First-principles data

- bare NiAl(110) following oxygen adsorption, 17.3 × 10¹⁴ cm⁻² O added, in-plane supercell area: 0.92 nm2: r2SCAN+rVV10 (remark: a rebuilt layer, which a real surface needn't reach; r2SCAN+rVV10's magnetism here may be an artefact; this method missed its lab check on level shifts) vacuum level relative to the Fermi level 6.16 eV, Φ(modified) − Φ(unmodified) 1.29 eV
- the gas-phase reaction Al(hfac)(CH3)2 → Al(CH3)2 + hfac, hfac: hexafluoroacetylacetonate: ωB97M-V//PBE0-D3(BJ) (remark: not checked against measurements) ΔH_298K of reaction 589.4 kJ/mol
- the gas-phase reaction [AlH2(OH)]2 → 2 AlH2(OH): a collision-limit estimate on r2SCAN-D4//PBE0-D3(BJ) (remark: not checked against measurements) log10(k∞,max/s⁻¹) at 200 °C -7.0, log10(k∞,max/s⁻¹) at 300 °C -2.5, log10(k∞,max/s⁻¹) at 400 °C 0.6
- an O vacancy with added N near the interface of amorphous Al2O3 on bixbyite In2O3(001), 7.3 Å into the bixbyite In2O3 from interface 1: HISS (remark: one site in one model; a metastable level in HSE06; the same calculation in HSE06 missed its lab check) ε(+2/+1) relative to the valence band maximum of bixbyite In2O3 2.30 eV, ε(+1/0) relative to the valence band maximum of bixbyite In2O3 1.84 eV
- H-covered Al(111) at a coverage of 3.6 H atoms/nm², starting from the clean surface, removal of one surface atom as AlH3(g), in-plane supercell area: 0.83 nm2: r2SCAN+rVV10 (remark: not checked against measurements; an upper bound) removal energy of the most easily removed site found, with surface species providing any ligands 1.54 eV
- adsorbate-free InP(001) in the 2×4 mixed-dimer structure, reaction CBr4(g) → CBr3* + Br* (dissociative adsorption; CBr3 goes to the In atom and Br to the P atom) at the two atoms of one dimer (bare In and bare P), 2.77 nm² simulation cell: rev-vdW-DF2//r2SCAN+rVV10 (remark: not checked against measurements) energy of adsorption before reaction, with negative values for bound states -0.67 eV, reaction energy from separated reactants to product -1.21 eV, reaction energy relative to the separated reactants, product at the best site found -2.48 eV
- gaseous HfCl4, name: hafnium tetrachloride: binary-encounter-Bethe (BEB) theory on Hartree-Fock orbitals with an ωB97M-V threshold (remark: not checked against measurements; Hartree-Fock's electronic state may differ from DFT's) total electron impact ionisation cross-section at 100 eV 14.8 Å², total electron impact ionisation cross-section at 200 eV 11.6 Å², total electron impact ionisation cross-section at 500 eV 6.70 Å², total electron impact ionisation cross-section at 1000 eV 4.04 Å²
- amorphous In-Zn oxide (In:Zn = 1:3), O atom (of a hydroxyl; neighbours Zn at 1.96 Å (which has 4 O), In at 2.13 Å (6 O); H at 0.966 Å; 0.97 Å from the defect) at interstitial H (charge -1; as a hydroxyl; nearest metals Zn at 2.4 Å, In at 2.5 Å, Zn at 2.6 Å, In at 2.6 Å and Zn at 2.8 Å): r2SCAN meta-GGA (remark: not checked against measurements; a learned potential made the glass; metals trap two of the electrons, and in HSE06 such forms are almost never as stable as charge +1; includes a lasting rearrangement of the glass; without the cell's charged background, about 0.2 eV higher per unit of positive charge; with the core hole its sign may differ) initial-state O 1s core-level shift (CLS) from the mean O binding energy in the defect-free film 0.39 eV, change in the atom's initial-state O 1s binding energy on introducing the defect 1.05 eV
- monoclinic HfO2 (space group P21/c), Ni_i center, charge -1, spin 1/2, about C1 symmetry, nucleus: Ni with 3 O at 1.94 to 2.14 Å and 5 Hf at 2.56 to 2.71 Å, part of the defect and with the most spin: HSE06 hybrid DFT (remark: transition-metal guests' couplings missed their lab check; this charge is never the stable one; much of the isotropic part may be the PAW potential's error; the orbital term is left out, and may be large) A_iso(⁶¹Ni) -97.2 MHz
- MoOCl4 adsorbed on hydroxylated α-quartz SiO2(0001) with 9.7 geminal OH groups per nm², undissociated, 0.70 molecules/nm²: r2SCAN+rVV10 adsorption-induced deformation energy of the surface 0.27 eV, deformation energy of the adsorbate 0.18 eV, interaction energy between the distorted adsorbate and distorted surface -1.25 eV, change in nonlocal dispersion energy on adsorption -0.41 eV, ΔZPE_ads 0.02 eV, highest harmonic vibrational frequency of the adsorbate 1050 cm^-1
- NH2/NH-terminated β-Si3N4(0001) (6.0 NH2 nm⁻², 6.0 NH nm⁻²), reaction N-HfCl3* + NH3 → N-HfCl2(NH2)* + HCl (co-reactant's ligand exchange; following N-H* + HfCl4 → N-HfCl3* + HCl; the grafted Hf is bonded to one N and three NH2 of the surface), 1.50 nm² simulation cell: transition-state theory on r2SCAN+rVV10 (remark: this method missed its lab check on barriers; the products lie above the transition state) log10 of the gas-surface reaction rate in s⁻¹ per free site at a reactant gas pressure of 1 Torr and 100 °C -10.7, log10 of the gas-surface reaction rate in s⁻¹ per free site at a reactant gas pressure of 1 Torr and 200 °C -8.0, log10 of the gas-surface reaction rate in s⁻¹ per free site at a reactant gas pressure of 1 Torr and 300 °C -6.2, log10 of the gas-surface reaction rate in s⁻¹ per free site at a reactant gas pressure of 1 Torr and 400 °C -5.0, base-10 logarithm of the rate constant (s⁻¹) at 100 °C, with the adsorbed state as the initial state -7.4, base-10 logarithm of the rate constant (s⁻¹) at 200 °C, with the adsorbed state as the initial state -3.4
- bare W(110), reaction Hf(NEtMe)4 → C12H31HfN4* + H* (by C-H scission; Hf(NEtMe)4 = tetrakis(ethylmethylamido)hafnium) at a full inhibitor layer of acetylacetone (enol) (bound by Hacac → C5H7O2* + ½ H2; 2.7 per nm²), 1.48 nm² cell, gas at 10 Pa: transition-state theory on optB88-vdW//r2SCAN+rVV10 (remark: not checked against measurements; a product has no bond to the surface, and might desorb; assumes that the H is carried off; with estimated vibrations) log₁₀ of the net reaction rate per surface site (s⁻¹) at 150 °C, side reactions ignored -19.1, log₁₀ of the net reaction rate per surface site (s⁻¹) at 250 °C, side reactions ignored -16.9, log₁₀ of the net reaction rate per surface site (s⁻¹) at 350 °C, side reactions ignored -15.3
- p(2×2) asymmetric-dimer reconstruction of clean Si(100), Cl atom (in CH3Cl2Si; bonded to Si; one of 2 alike) of reacted SiMeCl3 (split into CH3Cl2Si (on Si) and Cl (on Si)), at a coverage of 0.85/nm²: r2SCAN+rVV10 (remark: other products may be lower) Cl–Si bond length 2.06 Å, height z (z = 0 at the top heavy atom of the adsorbate-free surface) 2.5 Å
- PSG with a 1:8 P:Si atomic ratio (modeled as Si32P4O74), reaction Si-O + HF → Si-F + H-O of one molecule with one Si-O bond, on average for 3 bonds taken as representative: r2SCAN+rVV10 (remark: barely checked against measurements; the glass is a bond-switching model; probably about 0.2 eV too low, to judge by coupled cluster on molecules; at some sites a higher saddle may lie on the way) transition state energy ETS (referenced to the free gas and pristine glass) 1.14 eV, energy barrier relative to the most stable pre-reaction complex at the bond 1.69 eV
- the gas-phase dissociation TaHF3⁺ → TaHF2 + F⁺: ωB97M-V//ωB97X-D3(BJ) (remark: not checked against measurements; a ground state's spin is unsure) ΔE of dissociation at 0 K 15.78 eV
- TiSi2(001) (Strukturbericht C54, clean surface), surface Ti atom (bonded to 8 Si, and to O of the adsorbate; level with the adsorbate-free surface's top heavy atom) beside intact adsorbed iPrOH, at a coverage of 0.64/nm²: r2SCAN+rVV10 (remark: the thin slab distorts; the surface is metastable, as it has a lower form) minimum bond distance r_min(Ti–Si) 2.58 Å, longest Ti–Si bond length 2.89 Å, Ti–O bond length to the adsorbate 2.12 Å
- silicon-terminated CoSi2(111) (C1, CaF2 prototype) carrying one chemisorbed or physisorbed O atom per cell, termination whose next layer down is (Co) at a depth of 0.77 Å, periodic surface cell of 147 Å²: PBEsol + Boltzmann transport (remark: the same calculation in r2SCAN missed its lab check on pure metals) 1 − p, with p the Fuchs specularity parameter (0 for specular reflection) 0.616, resistivity increase due to surface scattering times film thickness, per surface, for thick films 11.44 μΩ cm nm, diffuse scattering cross section per defect 41.3 Å², Δ(ρt) relative to the clean surface, per defect per nm² 7.68 μΩ cm nm
- RhSi (space group P213), glide by [100] on the (001) slip plane, d = 1.43 Å between the atomic planes on either side of the cut: PBEsol on r2SCAN geometries (remark: not checked against measurements) γus (normal relaxation only) 1861 mJ/m²
- hcp Ru (11-22)[1-100] symmetrical tilt grain boundary containing Ni, Ru-site substitution, solute areal density 1.06 nm⁻²: LAK + Landauer transport (remark: the same calculation in r2SCAN missed its lab check on pure metals' clean boundaries; may not be converged) segregation-induced change in GB specific resistance 0.034 fΩ m², area-specific resistance 0.427 fΩ m², 1 − T̄ (T̄ = mean electron transmission probability) 41.9 %, Landauer conductance divided by cross-sectional area 0.9799 ×10¹⁵ S/m²
- calcium-doped ZrO2 in the polar Pca2_1 phase, Ca on 3.12% of cation sites with compensating V_O on 1.56% of O sites, polar-phase (111) in-plane lattice, ε∥ = -1%, this phase in its lowest-energy epitaxial orientation, single quasirandom Zr31CaO63 supercell: r2SCAN meta-GGA (remark: not checked against measurements) ΔE relative to the polar Pca2_1 film 0.0 meV per formula unit
- wurtzite GaN with Sc on 16.7% of the cation sites, (0001) film at -2% biaxial strain, one quasi-random Ga40Sc8N48 cell: r2SCAN+rVV10 Q_Bader(Ga), mean 1.66 e, Q_Bader(Sc), mean 1.89 e, Q_Bader(N), mean -1.70 e
- Ge-Si bond breaking by HF(aq) in SiGe modeled as a Ge(GeH3)2(OH)-SiH3 cluster, 3 more waters included explicitly, 1 mol dm⁻³ etchant, proceeds directly with no adduct: ωB97M-V/SMD//B3LYP-D4 (remark: this method missed its lab check; ωB97M-V's barriers for Ge and SiGe are far above those from measured etch rates) ΔG‡ component at 25 °C from the electronic energy in vacuum 135.3 kJ/mol, continuum solvation contribution to ΔG‡ at 25 °C -25.1 kJ/mol, ΔZPE term of the free-energy barrier ΔG‡ at 25 °C -9.9 kJ/mol, thermal enthalpy term in the activation free energy at 25 °C 1.3 kJ/mol, entropy term (-TΔS) of the free energy barrier at 25 °C 49.3 kJ/mol
- the gas-phase reaction Hf(NMe2)4 + H2O → Hf(NMe2)3(OH) + HNMe2: ωB97M-V//PBE0-D3(BJ) (remark: not checked against measurements) ΔH_298K for the reaction -61.1 kJ/mol, G(products) − G(reactants) at 298 K and 1 bar -72 kJ/mol, G(products) − G(reactants) at 500 K and 1 bar -81 kJ/mol, G(products) − G(reactants) at 700 K and 1 bar -90 kJ/mol
- CuCl(110) surface, ligand transfer Cl* + H(Me2amd) → Me2amd* + HCl (Me2amd = N,N'-dimethylacetamidinate), which hands Me2amd to a top Cu atom (originally bonded to 3 Cl), in-plane supercell area: 1.60 nm2: rev-vdW-DF2//r2SCAN+rVV10 (remark: r2SCAN+rVV10 missed its lab check on barriers; a higher saddle may lie on the way; the product has a lower form; the whole slab distorted, so it may not be the real surface) overall barrier including desorption (largest rise from any state to a later one) 1.53 eV
- amorphous InGaO_x (In/Ga = 1/5), Ga atom (bonded to 5 O; 2.83 Å from the defect) at interstitial H (charge -1; as a hydroxyl; nearest metals Ga at 2.6 Å, Ga at 2.6 Å, Ga at 2.7 Å, Ga at 2.8 Å and Ga at 2.8 Å): HSE06 on r2SCAN geometries (remark: such values missed their lab check; a learned potential made the glass; metals trap two of the electrons, and in HSE06 such forms are almost never as stable as charge +1; includes a lasting rearrangement of the glass) gallium-71 quadrupolar coupling C_Q 10.1 MHz
- H-adatom defect on free-standing monolayer SnS in the puckered phase: dielectric-dependent range-separated hybrid r2SCAN (remark: such values missed their lab check) (+1/-1) charge transition level above the VBM 1.67 eV, (+1/-1) charge transition level below the CBM 1.42 eV, (+1/-1) transition level referenced to vacuum -4.01 eV
- Si–N bond cleavage in Si(NH2)F2-NH2 (silicon nitride cluster model) via acid hydrolysis with aqueous H3O⁺, second alternative to the lowest reaction path found, via an associative mechanism, 3 extra explicit waters, c(etchant) = 1 mol/L: ωB97M-V/SMD//B3LYP-D4 (remark: this method missed its lab check; ωB97M-V's Si-N barriers are far below those from measured etch rates) Gibbs free energy of activation ΔG‡ at 25 °C for the greatest climb from the reactants or any previously reached minimum 70.8 kJ/mol
- bare TiN(100), C atom (in C8H10O2Ru; bonded to 3 C and Ru; one of 2 alike) of the adsorbed product of the step Ru(dmbd)(CO)3 → Ru(dmbd)(CO)2* + CO* (dmbd = 2,3-dimethylbutadiene), coverage 0.86 per nm²: r2SCAN+rVV10 (remark: the product may have lower forms) d_min(C–C) 1.42 Å, maximum bond distance r_max(C–C) 1.50 Å, C–Ru bond length 2.29 Å, height z (z = 0 at the top heavy atom of the adsorbate-free surface) 4.7 Å
- the reaction MoOI2* → MoI2* + O* on Mo(321): harmonic transition-state theory on rev-vdW-DF2 (remark: this method missed its lab check on barriers; a bond is so stretched that an adsorbate may be little more than its pieces; the barrier may be far too high, as the path may not begin at the reactant's lowest pose) lg(k_fwd/s⁻¹) at 200 °C 6.6, lg(k_fwd/s⁻¹) at 300 °C 7.7, lg(k_fwd/s⁻¹) at 400 °C 8.5
- antipolar orthorhombic (Pbca) Hf0.5Zr0.5O2, clamped to the polar phase's (001) plane at -1% biaxial strain, in its own lowest orientation, one quasi-random Hf16Zr16O64 cell: HSE06 on r2SCAN+rVV10 geometries (remark: not checked against measurements) calculated energy band gap 5.68 eV
- amorphous Ta2O5 with 4.7 OH/nm², reaction O-H* + Hf(NMe2)4 → O-Hf(NMe2)3* + HNMe2 (Hf(NMe2)4 = tetrakis(dimethylamido)hafnium) at a full inhibitor layer of ethanol (bound by EtOH + OH* → C2H5O* + H2O; 4.7 per nm²), less one molecule per cell,, 1.27 nm² supercell, gas pressure 10 Pa: transition-state theory on rev-vdW-DF2//r2SCAN+rVV10 (remark: not checked against measurements; an upper limit; one patch of a glass that a learned potential made; the slab has a lower form; with estimated vibrations) log₁₀ of the net reaction rate per surface site (s⁻¹) at 150 °C, side reactions ignored 4.1, log₁₀ of the net reaction rate per surface site (s⁻¹) at 250 °C, side reactions ignored 4.1, log₁₀ of the net reaction rate per surface site (s⁻¹) at 350 °C, side reactions ignored 4.0
- CoCp adsorbed on Co/Si-terminated CoSi(100) precovered with 13.7 Si per nm², 1.17 nm² cell: optB88-vdW//rev-vdW-DF2 (remark: the same calculation in rev-vdW-DF2 missed its lab check on clean surfaces) E_f [reference phases: Co(s), CH4(g), H2(g)] 4.56 eV, change in adsorption energy relative to the clean surface (positive = weaker binding) 0.27 eV